Computed values

At the rVV10 level, CrPS3Te (C2/m) shows a mean atomic volume of 24 A^3/atom.
At the MACE-MPA-0 (machine-learned potential) level, Be1 Cr2 Ru4 Sn1 (P4/mmm) shows a mean atomic volume of 14 A^3/atom.
At the PET-OMat-S (machine-learned potential) level, Co5 Mo1 Rh1 W1 (Amm2) shows a mean atomic volume of 12 A^3/atom.
At the GGA-PBEsol level, In2 Ni4 Sr1 (I4/mcm) shows a mean atomic volume of 17 A^3/atom.
According to HSE06 hybrid DFT, Cu6 Ni1 (P-1) has a mean atomic volume of 12 A^3/atom.
At the r2SCAN meta-GGA level, Mn2 Ni9 Pt1 (Cmmm) shows a mean atomic volume of 11 A^3/atom.
According to HSE06 hybrid DFT, Ca2 N3 Nb1 (C2/c) has a mean atomic volume of 15 A^3/atom.
According to GGA-PBEsol, ordered Mg0.5Hg0.5PbSe2 (I-42m) has a mean atomic volume of 33 A^3/atom.
According to HISS, Ag1 Au1 Pd1 Sn2 (P3m1) has a mean atomic volume of 20 A^3/atom.
According to GGA-PBEsol, ordered Ga0.2Al0.8As0.6Sb0.4 (I-4m2) has a mean atomic volume of 25 A^3/atom.
At the HISS level, Pb5 Ru1 Sn3 (Amm2) shows a mean atomic volume of 27 A^3/atom.
According to PET-OMat-S (machine-learned potential), Ga4 Ir2 Sr3 (C2/m) has a mean atomic volume of 24 A^3/atom.
At the PET-OMAD-S (machine-learned potential) level, CaAgGa4 (C2/m) shows a mean atomic volume of 19 A^3/atom.
According to HSE06 hybrid DFT, Br1 Cl1 Ge1 I2 Rb2 (Immm) has a mean atomic volume of 39 A^3/atom.
At the PET-MAD-S 1.6 (machine-learned potential) level, In2 Ir1 O6 (Pnnm) shows a mean atomic volume of 13 A^3/atom.
According to r²SCAN+rVV10, Ge2 Sb1 Te3 (P2_1/m) has a mean atomic volume of 30 A^3/atom.